Simulation summary

When Na migration by the vacancy mechanism in ScAl (Pm-3m) (on Al's site, paired with a vacancy of Al) is calculated with optB86b-vdW on r2SCAN geometries (remark: not checked against measurements; the whole cell distorts, so it may depend on the cell's size; an upper bound; activation energies built on it missed their lab check), the migration barrier in all three dimensions is 2.62 eV and the peak energy of the highest impurity–vacancy exchange step, measured from the most strongly bound impurity–vacancy pair is 1.18 eV. We ran GGA-PBEsol on diffusion of the interstitial B along the Σ5 (310)[001] symmetric tilt grain boundary in θ-CuAl2 (remark: not checked against measurements; some host atoms leave their sites in the lowest form) and found that its energy barrier to migration along [001] is 0.62 eV. When Ni migration by the vacancy mechanism in RhSi (Pnma) (on Rh's site, paired with a vacancy of Rh, axes b < a < c) is calculated with PBEsol on r2SCAN geometries (remark: not checked against measurements; activation energies built on it missed their lab check), the activation energy for migration in the [010] direction is 2.83 eV, the upper limit of the migration energy within the (001) plane is 3.24 eV, the upper bound on the 3D migration barrier is 3.41 eV and the peak energy of the highest impurity–vacancy exchange step, measured from the most strongly bound impurity–vacancy pair is 2.80 eV. When scandium hopping between interstitial positions in Ta5N6 (P6_3/mcm) is calculated with RPBE on r2SCAN geometries (remark: not checked against measurements; a lower path may be missing; may be a little too low, as the path may rely on the cell's periodic images), the barrier to migration parallel to the (001) plane is 4.22 eV, the upper bound on the 3D migration barrier is 6.42 eV and the highest saddle-point energy along the Sc diffusion path relative to bulk Sc is 3.31 eV.